| compound | case | functional | remark | NQCC C_Q for Ga-71 [MHz] |
|---|---|---|---|---|
| low-density a-InGaZnO4 (ρ = 4.75 g/cm³) | Ga atom (bonded to 4 O at 1.81 to 1.93 Å), quenched sample no. 4, free of defects | r2SCAN with semicore states | such values missed their lab check; a learned potential made the glass | 29.0 |